DFT results

crystal, case, functional, remark, "relative energy referenced to the average of the two adjacent charge states (if positive, not stable at any Fermi level) [eV]"
amorphous InGaZnO4 (cooled at 270 K/ps), "O vacancy (charge +1; the missing O was bonded to 2 In and 1 Zn; nearest metals Zn at 1.9 Å, In at 2.2 Å, In at 2.5 Å, Zn at 2.8 Å and Zn at 3.1 Å)", HSE06, not checked against measurements; a learned potential made the glass, 0.98